Calculated properties

compound	space group	system	theory	ΔE vs. the undeformed cell [meV atom⁻¹]	mean in-plane stress (negative in compression) [GPa]
tetragonal Ge13C	I-4m2	(001) in-plane biaxial strain of -2%	PET-OMAD-S (machine-learned potential)	6.588	-2.586